C12H32N2O9 (space group C2) | r2SCAN+rVV10 | formation enthalpy -0.45 eV per atom